Calculated properties

Compound	Symmetry	Method	Remark	Enthalpy of formation [eV per atom]
cadmium mercury sulfide CdHg<sub>3</sub>S<sub>4</sub>	P-43m, No. 215	PET-MAD-S 1.6 (machine-learned potential)	-	-0.38
hafnium zirconium rhodium phosphide HfZrRh<sub>2</sub>P<sub>2</sub>	R3m, No. 160	r²SCAN	-	-1.15
Y<sub>4</sub>Sb<sub>3</sub>As	Pm-3m, No. 221	PET-OMAD-S (machine-learned potential)	-	-1.27
Cu<sub>2</sub>SiS<sub>3</sub>	Imm2, No. 44	r²SCAN	-	-0.56
intermetallic BaCaCd<sub>2</sub>Ag<sub>2</sub>	P-3m1, No. 164	r2SCAN+SOC	-	-0.33
Ag2 Be1 S4 Sn1	I4̄2m, tetragonal	r²SCAN	-	-0.53
Sr<sub>5</sub>Se<sub>4</sub>Te	I4/m, No. 87	r²SCAN	-	-2.30
Ca<sub>2</sub>PI	P-3m1, No. 164	r²SCAN	-	-1.59
intermetallic MnCuPtAu	Pmmm, No. 47	PET-OMat-S (machine-learned potential)	-	-0.21
In2GaAsSb2	I-4m2	PET-MAD-S 1.6 (machine-learned potential)	-	-0.26
Ti2Ge3C5	R3m	LDA	doubtful: it includes the strain energy of another functional's geometry	0.23
intermetallic CaAl<sub>3</sub>	Fm-3m, No. 225	LDA	-	-0.04
strontium tungsten oxide SrW<sub>2</sub>O<sub>6</sub>	C2/m, No. 12	LDA	doubtful: it includes the strain energy of another functional's geometry	-2.72
Al<sub>3</sub>SeS	P2/m, No. 10	r2SCAN+SOC	-	-0.38
B<sub>4</sub>As<sub>3</sub>P	P-43m, No. 215	LDA	-	-0.13
gallium indium aluminum nitride Ga<sub>4</sub>InAl<sub>2</sub>N<sub>7</sub>	R3m, No. 160	r²SCAN	-	-0.44